| formula | symmetry | method | remark | net magnetic moment μ [μB/atom] |
|---|---|---|---|---|
| B1 CdSe | - | HSEsol | - | 0.00 |
| triclinic CaNiO6Se2 | P-1 | r2SCAN+U | the magnetic order is undecided | 0.00 |
| monoclinic BiIrSe | P21/c | DFT (r2SCAN) | - | 0.00 |
| orthorhombic CsFeS3Sn | Cmcm | r2SCAN+rVV10 | - | 0.00 |
| cubic BiCsNa2 | Fm-3m | r2SCAN+rVV10 | - | 0.00 |
| tetragonal Ba5BiTl2 | I4/mcm | r2SCAN+rVV10 | - | 0.11 |
| ScCuSi | P-6m2 | DFT (r2SCAN) | - | 0.00 |
| monoclinic As4Fe3Mn | P21/m | DFT (r2SCAN) | - | 0.00 |
| orthorhombic Cd3Tb | Cmcm | DFT (PBE) | 4f moments left out | 0.00 |
| rhombohedral F6Rb3Sc | R-3 | DFT (r2SCAN) | - | 0.00 |
| trigonal In2S4Zn | P3m1 | r2SCAN+rVV10 | - | 0.00 |
| triclinic As2F12Pd | P-1 | r2SCAN+rVV10 | - | 0.00 |
| rhombohedral Cr4Fe5Ge2 | R-3m | DFT (PBEsol) | - | 0.32 |
| orthorhombic Ba2O3Pd | Immm | DFT (r2SCAN) | - | 0.00 |
| orthorhombic O3PbSn | Pnma | DFT (r2SCAN) | - | 0.00 |
| trigonal HgO3Sb | P-31m | r2SCAN+rVV10 | - | 0.00 |
| triclinic B24Cu8S13 | P1 | r2SCANh | - | 0.00 |
| monoclinic AgAuBi2S4 | C2/c | r2SCAN+rVV10 | - | 0.00 |
| monoclinic CaFeO5P | C2/c | hybrid DFT (HSE06) | - | 0.00 |
| orthorhombic F6Mn2V | Pbcn | DFT (r2SCAN) | - | 0.00 |
| tetragonal CoCrO4 | I-4 | DFT (PBE) | - | 0.50 |
| trigonal As2BaZn2 | P-3m1 | DFT (PBE) | - | 0.00 |
| orthorhombic IrSi2V5 | Pmmm | DFT (r2SCAN) | - | 0.00 |
| tetragonal CuF5K | P4/nmm | DFT (r2SCAN) | - | 0.00 |
| orthorhombic AsLiO5V | Cmme | r2SCAN+U | the magnetic order is undecided | 0.12 |
| trigonal Ba2I6Pb | P-3 | vdW-DF-cx | - | 0.00 |
| zinc-blende CoO | F-43m | hybrid DFT (HSE06) | - | 0.00 |
| monoclinic Cr2O8Pb3 | C2/c | r2SCAN+U | - | 0.15 |
| hexagonal Be2N2Zn | P63mc | DFT (PBEsol) | - | 0.00 |
| hexagonal LuRu3Si2 | P6/mmm | DFT (r2SCAN) | - | 0.16 |
| YMgGa | Pnma | DFT (PBE) | - | 0.00 |
| zinc-blende MnS | - | hybrid DFT (HSE06) | - | 0.00 |